Calculated properties

GGA-PBEsol gives Li2TeS3 (space group P21/c) an E$_{f}$ of -0.72 eV/atom.
HSE06+D3(BJ) gives FeNiTe (space group P$\bar{3}$m1) (remark: doubtful: it includes the strain energy of another functional's geometry) an E$_{f}$ of -0.24 eV/atom.
MS-PBEl predicts that Sr$_{2}$CuO$_{3}$ (distrontium cuprate) (space group Immm) (remark: doubtful: it includes the strain energy of another functional's geometry) has an E$_{f}$ of -2.03 eV/atom.
HSE gives CuAgAu2Ga4O8 (space group C2/m) an E$_{f}$ of -1.28 eV/atom.
r²SCAN gives Ca$_{2}$Ir$_{2}$InSn$_{3}$ (space group Cm) an E$_{f}$ of -0.62 eV/atom.
revTPSS gives NbWS$_{3}$Te (space group Pmm2) (remark: doubtful: it includes the strain energy of another functional's geometry) an E$_{f}$ of -0.74 eV/atom.
r²SCAN gives Si$_{4}$C$_{3}$Sn (space group R3m) an E$_{f}$ of 0.31 eV/atom.
r²SCAN predicts that BaIrNiSi2 (space group I-4m2) has an E$_{f}$ of -0.69 eV/atom.
GGA-PBEsol predicts that Ti$_{4}$NiZn (space group P4/mmm) has an E$_{f}$ of -0.25 eV/atom.
DFT-LDA gives Pb$_{2}$CdSeTe$_{2}$ (space group Imm2) (remark: doubtful: it includes the strain energy of another functional's geometry) an E$_{f}$ of -0.33 eV/atom.
r²SCAN+rVV10 gives Hf$_{2}$TaSe$_{6}$ (space group R$\bar{3}$) (remark: doubtful: it includes the strain energy of another functional's geometry) an E$_{f}$ of -1.30 eV/atom.
r²SCAN gives TiMo$_{7}$N$_{8}$ (space group P$\bar{6}$m2) an E$_{f}$ of -0.65 eV/atom.
GGA-PBEsol predicts that VRh$_{2}$Pt (space group Ama2) has an E$_{f}$ of -0.46 eV/atom.
PET-MAD-S 1.6 (machine-learned potential) predicts that Ta3MoAs3P (space group Cm) has an E$_{f}$ of -0.62 eV/atom.
mBEEF predicts that a nanosheet of BiSb$_{5}$SeTe$_{8}$ (space group Cm) (thickness 1 layer) (remark: doubtful: it includes the strain energy of another functional's geometry) has an E$_{f}$ of -0.13 eV/atom.
SevenNet-l3i5 (machine-learned potential) gives TaNb$_{2}$Mo$_{3}$ (space group Cmm2) an E$_{f}$ of -0.10 eV/atom.
r²SCAN gives Ti$_{6}$P$_{2}$O (space group C2/m) an E$_{f}$ of -1.43 eV/atom.
r²SCAN gives InGa3AlP3As2 (space group C222) an E$_{f}$ of -0.49 eV/atom.
r²SCAN+rVV10 gives ZrSnO$_{4}$ (space group C2/c) (remark: doubtful: it includes the strain energy of another functional's geometry) an E$_{f}$ of -2.89 eV/atom.
GGA-PBEsol predicts that Sc3BiTe2 (space group Immm) has an E$_{f}$ of -1.03 eV/atom.
optB86b-vdW predicts that CdSnAt$_{4}$ (space group P2$_{1}$/m) (remark: doubtful: it includes the strain energy of another functional's geometry) has an E$_{f}$ of -0.59 eV/atom.
r²SCAN predicts that ordered CdS$_{0.6}$Se$_{0.4}$ (space group Imm2) has an E$_{f}$ of -0.80 eV/atom.
r²SCAN+SOC gives ScBiS3 (space group P21/m) (remark: doubtful: it includes the strain energy of another functional's geometry) an E$_{f}$ of -1.24 eV/atom.
PBEsol+D3 gives Al2B4N5P (space group R3) (remark: doubtful: it includes the strain energy of another functional's geometry) an E$_{f}$ of -0.76 eV/atom.